First-principles data

[HSE06] Sr4RhO6 in R-3c, (02-21) slab, top layer O (out of Sr2O2), then Sr2Rh, from the bulk band edges: electron affinity (EA) = 2.8 eV
[r2SCAN] AgMnSnS4 in Imma, (011) slab, top layer half a plane of Sn, then Ag, from the bulk band edges: electron affinity (EA) = 5.2 eV
[r2SCAN] calcium acetylide in I4/mmm, (001) slab, top layer C, then Ca, from the bulk band edges: electron affinity (EA) = 4.5 eV
[r²SCAN+rVV10] AgIn3P2Se2 in P-4m2, (001) surface, ending in half a plane of Ag over Se, from the bulk band edges: electron affinity (EA) = 4.8 eV
[r²SCAN+rVV10] In2GeTe in I-42d, (101) slab, top layer half a plane of Te, then In, from the bulk band edges: electron affinity (EA) = 4.9 eV
[r2SCAN] La3FeGaS7 in P63, (10-10) slab, top layer half a plane of Fe, then 2 S, from the bulk band edges: electron affinity (EA) = 3.9 eV
[r²SCAN+rVV10] silver(II) hexafluoroantimonate in P-1, (101) slab, top layer 2 F, then F, from the bulk band edges: electron affinity (EA) = 8.7 eV
[HSE06] scandium orthotantalate in Pnc2, (010) slab, top layer O, then O and ScTa, from the bulk band edges: electron affinity (EA) = 3.7 eV
[r2SCAN] GaAlN2 in Pmc21, (010) slab, top layer GaN, then AlN, from the bulk band edges: electron affinity (EA) = 2.7 eV
[HSE06] Hf7ZrO16 in P1, (001) slab, top layer 2 O, then 2 O, 2 Hf, 2 Hf, 2 O, 2 O, 2 O, 2 O and 2 Hf, from the bulk band edges: electron affinity (EA) = 2.8 eV
[r2SCAN] KNaCuSi4O10 in P-1, (01-1) slab, top layer half a plane of O, then Si, O, half a plane of O and O, from the bulk band edges: electron affinity (EA) = 3.9 eV
[HSE06] Tutton salt Tl2Zn(SO4)2·6H2O, (001) slab, top layer H (out of OH2), then half a plane of H, OH (out of OH2), 2 O, H, Tl, O, SH, O, O, H, ZnO2, H, O, O, SH, O, Tl, H, 2 O, OH2, 2 H, OH2 and 2 O, from the bulk band edges: electron affinity (EA) = 1.3 eV
[HSE06] CuAu-I-type Ga2SbAs, (100) slab, top layer GaAs, then GaSb, from the bulk band edges: electron affinity (EA) = 4.2 eV
[r2SCAN] Y3Mg2TiS8 in R-3m, (0001) slab, top layer half a plane of Ti, then Mg, from the bulk band edges: electron affinity (EA) = 4.0 eV
[HSE06] Ca2LaSbO6 in P21/c, (10-1) slab, top layer O, then O, O and Ca2LaSb, from the bulk band edges: electron affinity (EA) = 1.2 eV
[HSE06] BaSrFe4O8 in P-31m, (10-10) surface, ending in Fe2O3 over Fe2O3, from the bulk band edges: electron affinity (EA) = 3.3 eV
[r2SCAN] Sr4ZrTi3O12 in P4/mmm, (001) surface, ending in TiO2 over SrO and ZrO2, from the bulk band edges: electron affinity (EA) = 4.1 eV
[HSE06] Ca4Ta2O9 in P21/c, (10-2) surface, ending in CaO over Ca2O, from the bulk band edges: electron affinity (EA) = 0.4 eV
[HSE06] Bi3GaS6 in Cmc21, (010) slab, top layer 2 S, then S, from the bulk band edges: electron affinity (EA) = 4.7 eV
[HSE06] Ca2Bi in I4/mmm, (101) slab, top layer half a plane of Ca, then Ca and Bi, from the bulk band edges: electron affinity (EA) = 2.4 eV
[r²SCAN+U] K2Fe(SO4)2·6H2O in P21/c, (001) slab, top layer H (out of OH2), then H, OH (out of OH2), 2 O, H, K, SO2H, O, H, FeO2, H, O, SO2H, K, H, 2 O, OH2, H, H, OH2 and 2 O, from the bulk band edges: electron affinity (EA) = 1.4 eV
[HSE06] Gd2Si2O7 in P21/c, (10-1) surface, ending in O over O, O and O, from the bulk band edges: electron affinity (EA) = 2.0 eV
[HSE06] NaInGe2O6 pyroxene, (110) slab, top layer O, then InO, from the bulk band edges: electron affinity (EA) = 4.1 eV
[r²SCAN+rVV10] Sb2SeS2 in R-3m, (10-14) slab, top layer Sb, then S, from the bulk band edges: electron affinity (EA) = 4.3 eV
[r2SCAN] Al5C3N in P63/mmc, (0001) slab, top layer Al, then C, from the bulk band edges: electron affinity (EA) = 2.5 eV
[r²SCAN+rVV10] MgHg4Te5 in I-4m2, (001) slab, top layer half a plane of Hg, then Te, Hg, Te, Hg, Te and Hg, from the bulk band edges: electron affinity (EA) = 4.9 eV
[r2SCAN] hafnium titanate in I41/a, (001) slab, top layer 2 O, then HfTi, from the bulk band edges: electron affinity (EA) = 4.2 eV
[r2SCAN] Ba3CaRuO6 in R-3c, (11-20) slab, top layer 2 Ba, then 2 O, from the bulk band edges (remark: The ionisation energy lies outside the usual range, so it may be wrong): electron affinity (EA) = 1.2 eV
[r2SCAN] monoclinic ZrO2 in P21/c, (11-1) surface, ending in O over O and O, from the bulk band edges: electron affinity (EA) = 3.0 eV [expt.: ZrO2 (phase not stated): electron affinity = 2.5 eV]
[HSE06] strontium orthogermanate in P21/c, (001) slab, top layer SrO, then O, from the bulk band edges: electron affinity (EA) = -0.1 eV
[HSE06] CaGe4O9 in C2, (20-1) surface, ending in O over Ge, from the bulk band edges: electron affinity (EA) = 4.0 eV
[HSE06] Ba2Sb3 in P21/c, (001) surface, ending in half a plane of Ba over half a plane of Ba and Sb, from the bulk band edges: electron affinity (EA) = 1.6 eV